DFT results

Compound, Space group, Case, Functional, E_vac − E_F [eV]
PdTl, #221, (211) slab, r²SCAN+rVV10, 4.21
SrAu2, #74, (010) slab, DFT (PBE), 2.32
BaLaS2, R-3m, (10-14) surface, DFT (PBE), 1.95
NiBe3, Pm-3m, "(111) surface, no spin", DFT (PBE), 5.09
HfTiZnN, Cmcm, (001) surface, DFT (r2SCAN), 3.76
La3Bi, #221, (110) slab, DFT (PBE), 2.73
Ba2CuS, #164, (0001) slab, DFT (PBE), 3.05
CeIr2Be2, #139, (112) slab, DFT (r2SCAN), 3.78